According to DFT (r2SCAN), SrMg2Ga (space group Cmcm) has an electric field gradient Vzz at Sr of 5.30 ×10²¹ V/m², a strontium electric field gradient (EFG) asymmetry parameter of 0.70, a magnitude of e²qQ/h at the Sr site of 39.1 MHz, a highest nuclear quadrupole resonance frequency of strontium of 6.25 MHz, an electric field gradient Vzz at Mg of 0.61 ×10²¹ V/m² and a magnesium electric field gradient (EFG) asymmetry parameter of 0.21.
At the DFT (r2SCAN) level, La3Pt2Zn2Si4 (space group Immm) shows a DOS at the Fermi level of 0.38 per eV per atom.
At the DFT (r2SCAN) level, BaLaRuIn2 (space group P4/mmm) shows an electric field gradient Vzz at Ba of -0.69 ×10²¹ V/m², a barium electric field gradient (EFG) asymmetry parameter of 0.00, a magnitude of e²qQ/h at the Ba site of 3.93 MHz, a highest nuclear quadrupole resonance frequency of barium of 1.96 MHz, an electric field gradient Vzz at Ru of 12.0 ×10²¹ V/m² and a ruthenium electric field gradient (EFG) asymmetry parameter of 0.00.
According to r²SCAN shifted to the HSE06 gap, Sr2Mn2O4Se (space group Pnma) has a long-wavelength refractive index of 2.09, an optical dielectric constant of 4.38, a refractive index at 589 nm of 2.18, a birefringence in the long-wavelength limit of 0.123, a 589 nm birefringence of 0.177 and a reciprocal dispersive power of 17.